HSE06 predicts that SrO2 (Immm) has a magnetic moment per atom of 0.00 μB/atom.
HSE06 gives AcO4Ta (Cmc2_1, orthorhombic) a magnetic moment per atom of 0.00 μB/atom.